Task: estimate the derived from perturbation theory for the dielectric response (r2SCAN) result for Bi3SbTe6 (P21/m).
Answer: highest principal index of refraction 5.00 and average Born effective charge of Bi 5.05 e

Q: What does derived from perturbation theory for the dielectric response (r2SCAN) give for Bi₂Sb₂Te₃Se₃ (R3m, rhombohedral)?
A: The highest principal index of refraction is 5.09 and the average Born effective charge of Bi is 5.70 e.